Relaxed structures from a DFT study of Ta(NMe2)5 adsorbed on a free monolayer of WS2

They can include metastable forms and reference structures, such as a clean host or a free molecule. Learned potentials proposed many of the starting structures, and made any amorphous part.

A slab (C10H30N5S32TaW16), relaxed in r2SCAN+rVV10 with the first atom held:
94
Lattice="12.6823 0 0 -6.3411 10.9832 0 0 0 27" pbc="T T F"
S 1.585 0.915 5
S 4.754 0.916 4.999
S 7.923 0.919 5.001
S 11.094 0.919 4.999
S -0.002 3.661 4.998
S 3.169 3.661 4.997
S 6.34 3.662 4.998
S 9.509 3.662 4.999
S -1.588 6.409 4.999
S 1.582 6.407 4.998
S 4.752 6.411 4.998
S 7.922 6.41 5
S -3.174 9.153 4.999
S -0.001 9.153 4.998
S 3.168 9.156 4.997
S 6.34 9.153 5
W -0.002 1.832 6.562
W 3.169 1.832 6.562
W 6.338 1.833 6.563
W 9.509 1.833 6.563
W -1.588 4.578 6.56
W 1.584 4.575 6.559
W 4.753 4.579 6.557
W 7.924 4.579 6.56
W -3.173 7.324 6.562
W -0.003 7.322 6.561
W 3.166 7.325 6.56
W 6.337 7.324 6.564
W -4.758 10.069 6.563
W -1.587 10.067 6.559
W 1.582 10.071 6.561
W 4.755 10.071 6.559
S 1.584 0.917 8.126
S 4.752 0.911 8.121
S 7.922 0.918 8.127
S 11.095 0.917 8.124
S -0.005 3.663 8.121
S 3.173 3.665 8.122
S 6.339 3.668 8.122
S 9.509 3.664 8.125
S -1.587 6.407 8.125
S 1.581 6.404 8.121
S 4.746 6.408 8.123
S 7.925 6.409 8.125
S -3.172 9.153 8.125
S -0.001 9.153 8.125
S 3.17 9.16 8.118
S 6.337 9.154 8.126
H 2.352 7.753 10.421
H 5.466 2.36 10.482
H 1.636 2.834 10.645
H 1.585 4.606 10.617
H 6.242 5.45 10.678
H 6.198 7.221 10.657
H 3.781 2.423 11.02
H 4.027 7.669 10.989
C 1.447 3.733 11.257
C 6.362 6.339 11.298
C 2.989 7.703 11.316
C 4.812 2.398 11.366
H 0.636 6.613 11.434
H 7.164 3.47 11.578
H 0.387 3.686 11.553
H 7.412 6.39 11.63
H 4.977 1.458 11.913
H 2.824 8.642 11.865
N 2.645 6.549 12.123
N 5.129 3.551 12.186
N 2.321 3.794 12.402
N 5.451 6.312 12.416
C 1.212 6.592 12.372
C 6.55 3.506 12.492
H 5.459 8.426 12.634
H 2.328 1.687 12.674
Ta 3.88 5.058 12.779
H 0.951 7.509 12.921
H 0.886 5.733 12.956
H 6.785 2.598 13.065
H 6.857 4.374 13.074
C 2.136 2.616 13.232
C 5.618 7.509 13.222
H 1.102 2.562 13.602
H 6.638 7.562 13.629
H 2.807 2.636 14.092
H 4.915 7.519 14.056
N 3.852 5.085 14.751
H 2.093 6.224 14.892
H 5.611 3.959 14.979
C 2.817 5.727 15.535
C 4.86 4.462 15.585
H 2.281 4.995 16.156
H 5.367 5.208 16.214
H 3.246 6.481 16.21
H 4.41 3.716 16.256

A slab (C10H30N5S32TaW16), relaxed in r2SCAN+rVV10 with the first atom held:
94
Lattice="12.6823 0 0 -6.3411 10.9832 0 0 0 27" pbc="T T F"
S 1.585 0.915 5
S 4.754 0.916 4.998
S 7.928 0.916 4.998
S 11.095 0.915 5.001
S 0.001 3.661 4.998
S 3.171 3.662 5
S 6.339 3.661 4.996
S 9.514 3.661 4.997
S -1.587 6.409 4.998
S 1.583 6.407 4.998
S 4.755 6.408 4.998
S 7.924 6.408 4.997
S -3.173 9.154 4.999
S -0.001 9.153 4.998
S 3.171 9.155 4.999
S 6.34 9.154 5.001
W 0 1.83 6.561
W 3.171 1.831 6.563
W 6.341 1.83 6.559
W 9.512 1.833 6.563
W -1.584 4.578 6.56
W 1.586 4.577 6.561
W 4.756 4.578 6.562
W 7.927 4.576 6.556
W -3.173 7.323 6.56
W -0.001 7.323 6.561
W 3.168 7.324 6.559
W 6.34 7.323 6.562
W -4.757 10.068 6.563
W -1.586 10.069 6.56
W 1.585 10.068 6.56
W 4.755 10.069 6.564
S 1.585 0.916 8.126
S 4.757 0.916 8.124
S 7.925 0.914 8.122
S 11.096 0.917 8.127
S 0.003 3.659 8.12
S 3.172 3.663 8.127
S 6.344 3.659 8.12
S 9.514 3.668 8.122
S -1.588 6.41 8.121
S 1.584 6.408 8.124
S 4.751 6.412 8.121
S 7.925 6.401 8.121
S -3.169 9.155 8.123
S -0.001 9.154 8.124
S 3.168 9.153 8.125
S 6.341 9.152 8.127
H -0.863 5.04 10.483
H 5.601 5.038 10.501
H 9.376 1.985 10.619
H -3.108 7.214 10.633
H -4.64 8.105 10.614
H 7.84 2.871 10.657
H -1.768 3.614 11.013
H 6.512 6.468 11.012
C 8.538 2.295 11.268
C -3.795 7.793 11.252
C -1.214 4.482 11.364
C 5.959 5.603 11.374
H 8.034 1.368 11.586
H -0.954 7.061 11.62
H -3.285 8.72 11.56
H 5.698 3.027 11.653
H -0.311 4.135 11.89
H 5.061 5.957 11.903
N 6.781 4.765 12.224
N -2.031 5.327 12.212
N 8.991 3.069 12.395
N 8.446 7.025 12.386
C -1.27 6.526 12.528
H 10.787 1.953 12.598
C 6.023 3.569 12.555
H 6.65 8.139 12.607
Ta 8.718 5.048 12.809
H 5.11 3.84 13.106
H -0.352 6.258 13.072
H -1.851 7.21 13.144
C 9.926 2.297 13.191
H 6.609 2.888 13.171
C 7.522 7.803 13.19
H 9.439 1.4 13.601
H -4.668 8.706 13.582
H 10.312 2.886 14.025
H 7.153 7.223 14.037
N 8.724 5.053 14.784
H 6.692 4.551 14.982
H -1.927 5.558 14.969
C 7.566 4.748 15.602
C -2.797 5.362 15.594
H 7.748 3.867 16.233
H -2.977 6.245 16.223
H -2.552 4.525 16.264
H 7.327 5.588 16.27

A slab (C10H30N5S32TaW16), relaxed in r2SCAN+rVV10 with the first atom held:
94
Lattice="12.6823 0 0 -6.3411 10.9832 0 0 0 27" pbc="T T F"
S 1.585 0.915 5
S 4.756 0.915 5.002
S 7.926 0.913 5.002
S 11.097 0.915 5.002
S 0 3.661 5.005
S 3.17 3.66 5.003
S 6.342 3.66 5.001
S 9.514 3.662 5.002
S -1.585 6.405 5.005
S 1.587 6.405 5.005
S 4.755 6.406 5.002
S 7.929 6.406 5.002
S -3.167 9.15 5.001
S 0.002 9.15 5.003
S 3.172 9.151 5.004
S 6.34 9.151 5
W 0 1.829 6.565
W 3.17 1.829 6.564
W 6.342 1.83 6.564
W 9.511 1.831 6.563
W -1.585 4.575 6.568
W 1.586 4.575 6.568
W 4.757 4.575 6.563
W 7.927 4.575 6.563
W -3.17 7.322 6.567
W 0.001 7.32 6.566
W 3.172 7.321 6.567
W 6.342 7.32 6.562
W -4.755 10.066 6.559
W -1.583 10.067 6.564
W 1.587 10.067 6.565
W 4.757 10.068 6.565
S 1.585 0.907 8.125
S 4.756 0.916 8.125
S 7.926 0.915 8.128
S 11.094 0.918 8.124
S 0.001 3.658 8.131
S 3.174 3.661 8.126
S 6.341 3.66 8.127
S 9.511 3.66 8.129
S -1.586 6.407 8.132
S 1.586 6.406 8.13
S 4.758 6.405 8.128
S 7.925 6.404 8.125
S 0.003 9.149 8.126
S 6.344 9.15 8.123
S -3.168 9.157 8.126
S 3.173 9.153 8.13
H -0.9 10.51 10.525
H 5.577 10.533 10.541
H 3.294 1.661 10.647
H 1.786 2.591 10.584
H -3.439 7.494 10.596
H 7.732 8.419 10.665
H 0.165 0.982 11.013
H -1.819 9.081 11.026
C 2.609 2.265 11.245
C -4.261 7.817 11.259
C 12.276 0.14 11.399
C -1.248 9.931 11.394
H 3.135 3.182 11.555
H 7.898 6.898 11.57
H 5.397 1.515 11.746
H 5.633 8.559 11.779
H 11.379 0.527 11.906
H -0.345 9.556 11.9
N -5.946 10.304 12.285
N -2.047 10.759 12.275
N 2.12 1.522 12.376
N -3.772 8.56 12.39
H 0.354 2.69 12.545
C 5.071 0.952 12.634
H -2.006 7.391 12.563
C 5.961 9.132 12.66
Ta -3.995 10.534 12.843
H 5.983 0.655 13.173
C 1.201 2.334 13.151
C -2.853 7.75 13.167
H 5.051 9.434 13.199
H 4.496 1.623 13.272
H 6.538 8.467 13.303
H 1.709 3.224 13.549
H -3.363 6.861 13.567
H 0.793 1.772 13.993
H -2.446 8.314 14.008
N -3.99 10.544 14.821
H 6.61 10.355 15.023
H -1.905 10.736 15.008
C -5.179 10.425 15.642
C -2.795 10.674 15.633
H 1.053 0.314 16.302
H 3.501 0.592 16.26
H -5.13 9.533 16.281
H -2.683 9.811 16.305
